Calculated properties

K2Be2AsSb [P-6m2] / PET-OMAD-S (machine-learned potential) / minimum optical phonon frequency ω_min at the Γ point (imaginary modes negative) 52.72 1/cm
Ag2GaAlS4 [C2] / r2SCAN / theoretical E_gap 1.8 eV
Sr2TiRuO6 [P4/mmm] / LDA / formation energy -3.0 eV/atom
2H-gallium antimonide / PBE / elastic constant C44 23.21 GPa